DFT results

ordered In0.5Ga0.5Se0.75Te0.25 (P1, triclinic) | mBEEF | computed largest energy gap near the Fermi level 0.991 eV | computed HOMO-LUMO gap 0.991 eV
SiN2 (Pa-3, cubic), Cl atom occupying a N lattice site, 1 in 16 | GFN1-xTB (tight binding) | computed largest energy gap near the Fermi level 4.410 eV | computed HOMO-LUMO gap 4.410 eV
BeH2O2 (P212121), B substituting for Be, 1 in 8 | PBEsol+D3(BJ) | computed largest energy gap near the Fermi level 4.899 eV | computed HOMO-LUMO gap 0.000 eV
PbO (lead(II) oxide) (P212121, orthorhombic), Bi atom occupying a Pb lattice site (site 2 of 2), 1 in 16 | PBEsol (remark: doubtful: it relaxed to a cell whose proportions differ from the given one's by over 8%) | computed largest energy gap near the Fermi level 1.386 eV | computed HOMO-LUMO gap 0.000 eV; vs measured: undoped PbO (litharge (α, tetragonal), P4/nmm): band gap 1.9 eV
Rh2O3(II)-type alumina, Sn atom occupying an Al lattice site, 1 in 16 | DD-r2SCANH | computed largest energy gap near the Fermi level 4.495 eV | computed HOMO-LUMO gap 2.699 eV | net magnetic moment of the simulation cell (spin only) 1 Bohr magnetons | largest local spin magnetic moment μ_spin 0.236 Bohr magnetons; vs measured: undoped Al2O3 (α (sapphire), R-3c): band gap 8.8 eV
Rb5Co2O4 (P-1, triclinic), Fe atom occupying a Co lattice site (3-fold site), 1 in 8 | r2SCAN+rVV10 | computed largest energy gap near the Fermi level 0.741 eV | computed HOMO-LUMO gap 0.252 eV
HfPtS4 (P-3m1, trigonal), neutral Pt vacancy, 24-atom cell | B1WC | computed largest energy gap near the Fermi level 1.192 eV | computed HOMO-LUMO gap 1.192 eV
SrPb2O2Cl2 (C2/m), neutral Pb-on-Sr antisite, 28-atom cell | LDA | computed largest energy gap near the Fermi level 2.092 eV | computed HOMO-LUMO gap 2.092 eV
NaMgLaWO6 (C2/m, monoclinic) | DD-RSH-CAM | computed largest energy gap near the Fermi level 6.010 eV | computed HOMO-LUMO gap 6.010 eV
ordered Cs0.5Rb1.5ZnSn (Pm, monoclinic), Li atom occupying a Zn lattice site, 1 in 8 | PBEsol (remark: doubtful: the moment doesn't fit the electron count, so bands are partly filled on this k-mesh) | computed largest energy gap near the Fermi level 0.395 eV | computed HOMO-LUMO gap 0.000 eV
BaVS2O8 (R-3, rhombohedral) | HSE06 | computed largest energy gap near the Fermi level 4.694 eV | computed HOMO-LUMO gap 4.694 eV | largest local spin magnetic moment μ_spin 2.484 Bohr magnetons
CaLaCuSe2Te (Cmcm, orthorhombic) | DD-RSH-CAM | computed largest energy gap near the Fermi level 1.853 eV | computed HOMO-LUMO gap 1.853 eV